Simulation summary

An O atom (bonded to 1 In, 1 Ga and 1 Zn; 3.54 Å from the defect) at an O vacancy (charge 0; the missing O was bonded to 2 In and 1 Ga; nearest metals In at 1.9 Å, In at 1.9 Å, Ga at 3.0 Å, In at 3.1 Å and Ga at 3.5 Å) in amorphous InGaZnO4 was studied in LAK on r²SCAN geometries (remark: such values missed their lab check; a learned potential made the glass), where its nuclear quadrupole coupling constant C_Q of ¹⁷O equals 4.75 MHz.